formula, symmetry, system, method, a [angstrom], c-axis lattice parameter [angstrom], density ρ [g/cm^3], mean NN distance [angstrom], d_min(Mo–first shell) [angstrom], longest Mo bond length in the first coordination shell [angstrom], measured
tetragonal Mo2BC, I-4m2, +1% isotropic strain within the (001) plane, PBEsol, 3.131, 16.25, 8.952, 2.080, 2.284, 2.425, unstrained Mo2BC (Cmcm): density 8.74 g/cm³ (from unit cell)